Computed values

With LAK with a full core hole on r²SCAN geometries, we obtain for the O atom (of those within 4 Å) whose 1s level changes most at an O vacancy (charge 0) in a-In–Ga–Zn–O with cation ratio In:Ga:Zn = 3:2:1 (remark: such values missed their lab check; a learned potential made the glass; some sites may ionize in a larger cell; some sites aren't minima in HSE06; some sites include a lasting rearrangement of the glass) a centroid of the O K-edge absorption (over 528 to 548 eV, with 1 eV broadening, calibrated to ZnO's measured peak, mean over the 3 sites where it's bonded to 3 In) of 538.21 eV, a centroid of the O K-edge absorption (over 528 to 548 eV, with 1 eV broadening, calibrated to ZnO's measured peak, mean over the 7 sites where it's bonded to 1 In, 1 Ga and 1 Zn) of 538.50 eV, a shift of the onset of the O K-edge absorption (relative to the same atom without the defect, mean over 32 sites) of -0.33 eV, a shift of the onset of the O K-edge absorption (relative to the same atom without the defect, lowest of 32 sites) of -1.05 eV, a shift of the onset of the O K-edge absorption (relative to the same atom without the defect, highest of 32 sites) of 0.26 eV and a scatter (1σ) of the shift of the onset of the O K-edge absorption (over 32 sites) of 0.29 eV.

With r²SCAN with half a core hole, we obtain for the O atom (of those within 4 Å) whose 1s level changes most at an O vacancy (charge 0) in amorphous oxide of In and Ga in the atomic ratio 1:1 (remark: such values missed their lab check; a learned potential made the glass; some sites may ionize in a larger cell; some sites aren't minima in HSE06; some sites include a lasting rearrangement of the glass) a centroid of the O K-edge absorption (over 528 to 548 eV, with 1 eV broadening, calibrated to ZnO's measured peak, highest of 32 sites) of 539.52 eV, a scatter (1σ) of the centroid of the O K-edge absorption (over 32 sites) of 0.38 eV, a centroid of the O K-edge absorption (over 528 to 548 eV, with 1 eV broadening, calibrated to ZnO's measured peak, mean over the 5 sites where it's bonded to 3 Ga) of 538.95 eV, a centroid of the O K-edge absorption (over 528 to 548 eV, with 1 eV broadening, calibrated to ZnO's measured peak, mean over the 11 sites where it's bonded to 2 In and 1 Ga) of 538.57 eV, a centroid of the O K-edge absorption (over 528 to 548 eV, with 1 eV broadening, calibrated to ZnO's measured peak, mean over the 3 sites where it's bonded to 2 In and 2 Ga) of 538.55 eV and a centroid of the O K-edge absorption (over 528 to 548 eV, with 1 eV broadening, calibrated to ZnO's measured peak, mean over the 3 sites where it's bonded to 3 In) of 538.57 eV.

Calculations on a hydroxyl's O at interstitial H (charge +1) in amorphous InGaZnO4 (cooled at 270 K/ps) with r²SCAN with half a core hole (remark: such values missed their lab check; a learned potential made the glass; some sites include a lasting rearrangement of the glass) yield a centroid of the O K-edge absorption (over 528 to 548 eV, with 1 eV broadening, calibrated to ZnO's measured peak, mean over the 7 sites where it's bonded to 2 In and 1 Zn) of 539.88 eV, a centroid of the O K-edge absorption (over 528 to 548 eV, with 1 eV broadening, calibrated to ZnO's measured peak, mean over the 4 sites where it's bonded to 1 In and 1 Ga) of 540.03 eV, a centroid of the O K-edge absorption (over 528 to 548 eV, with 1 eV broadening, calibrated to ZnO's measured peak, mean over the 6 sites where it's bonded to 1 In, 1 Ga and 1 Zn) of 540.32 eV, a centroid of the O K-edge absorption (over 528 to 548 eV, with 1 eV broadening, calibrated to ZnO's measured peak, mean over the 6 sites where it's bonded to 1 In and 2 Zn) of 540.09 eV, a shift of the onset of the O K-edge absorption (relative to the same atom without the defect, mean over 36 sites) of 2.06 eV and a shift of the onset of the O K-edge absorption (relative to the same atom without the defect, lowest of 36 sites) of 1.33 eV.

Calculations on a random O atom in amorphous oxide of Ga and Zn in the atomic ratio 5:1 (defect-free) with r²SCAN with a full core hole (remark: such values missed their lab check; a learned potential made the glass) yield a centroid of the O K-edge absorption (over 528 to 548 eV, with 1 eV broadening, calibrated to ZnO's measured peak, mean over the 26 sites where it's bonded to 3 Ga) of 538.91 eV and a centroid of the O K-edge absorption (over 528 to 548 eV, with 1 eV broadening, calibrated to ZnO's measured peak, mean over the 6 sites where it's bonded to 3 Ga and 1 Zn) of 538.99 eV.